Formula; Space group; Theory; Electron effective mass [m_e]
Cu2TeCl6; R-3; DFT-LDA; 0.79
BaSiSe3; #12; r2SCAN meta-GGA; 0.73
HfS2; #166; r²SCAN+rVV10; 0.47
GaLaCaS4; #11; WC; 0.51